Computed values

1. MgCuAs (space group Pnma), neutral Mg vacancy (8-fold site), 48-atom cell, from the pure elements: PBEsol (remark: doubtful) formation energy 1.0 eV
2. (100)-oriented Pd3Pt4Sb surface (space group I4/mmm, tetragonal), film thickness 9.9 Å: r2SCAN density of states within about 0.2 eV of the Fermi level 0.993 states/eV per atom
3. (11-20)-oriented Bi2Sn2Cu3Au surface (space group P3m1, trigonal), film thickness 6.4 Å: PBEsol work function 4.4 eV
4. (010)-oriented Zn2SnMgO4 surface (space group Cm, monoclinic), film thickness 5.0 Å: r2SCAN electron affinity 2.5 eV
5. Al2Hf5N3 (space group R-3m, rhombohedral), Co_Al, 1 out of 8: PBEsol density of states within about 0.4 eV of the Fermi level 0.392 states/eV per atom, spin polarisation near the Fermi level 0.03 %, net spin moment of the cell 1.398 μB, largest spin moment on one atom 1.086 μB
6. Mo3TaS6Se2 (space group P-6m2, hexagonal), Cl_S (site 3 of 3), 1 out of 18: rVV10 density of states within about 0.4 eV of the Fermi level 0.396 states/eV per atom
7. AlWMo4 (space group C2/m, monoclinic): HSE06 formation energy -0.1 eV per atom
8. (110)-oriented InPdPtY surface (space group F-43m, cubic), film thickness 11.8 Å: TM density of states within about 0.2 eV of the Fermi level 0.549 states/eV per atom